DFT results

Crystal & Space group & System & Method & Remark & Result \\
\hline
Ba2CaAl2P4 & C2/m, no. 12 & magnesium incorporated on the aluminum sublattice & DFT-HSE06 & - & (0/-) acceptor level above the valence band 0.04 eV; (0/-) acceptor level below the conduction band 0.97 eV \\
beta-Ga2O3 & C2/m & F on O's site next to a vacancy of O & PBE0 & - & (3+/+) transition level above the valence band 2.62 eV \\
Li8TaNb7O24 & R3 & N on O's site, site 9b at 0.15 0.67 0.72 & r²SCAN with HSE06 band edges & - & (3+/2+) triple donor level above the valence band 1.89 eV; (3+/2+) triple donor level below the conduction band 3.15 eV \\
GaVO4 & Cmcm, no. 63 & vanadium on the gallium site & DFT-HSE06 & - & (2+/+) double donor level above the valence band 0.64 eV; (2+/+) double donor level below the conduction band 4.12 eV; (+/0) donor level above the valence band 2.19 eV; (+/0) donor level below the conduction band 2.58 eV; (0/-) acceptor level above the valence band 4.00 eV; (0/-) acceptor level below the conduction band 0.76 eV \\
SrWO4 & P4/nbm, no. 125 & native strontium interstitial & DD-RSH-CAM & further charges may be stable & (2+/+) double donor level above the valence band 5.12 eV; (2+/+) double donor level below the conduction band 2.01 eV \\
RhSbAs & P2_1/c, no. 14 & antimony vacancy & r²SCAN with HSE06 band edges & - & (0/-) acceptor level above the valence band 0.42 eV; (0/-) acceptor level below the conduction band 0.17 eV \\
InGaN2 & Pmc2_1, no. 26 & nitrogen vacancy, Wyckoff 2b, (x, y, z) = (0.5, 0.36, 0.14) & DFT-HSE06 & further charges may be stable & (2+/+) double donor level above the valence band 0.04 eV; (2+/+) double donor level below the conduction band 1.54 eV; (+/0) donor level above the valence band 1.57 eV; (+/0) donor level below the conduction band 0.01 eV \\
rutile GeO2 & P42/mnm & Ge vacancy & r²SCAN with HSE06 band edges & - & (3-/4-) transition level above the valence band 2.56 eV; (3-/4-) transition level below the conduction band 1.17 eV \\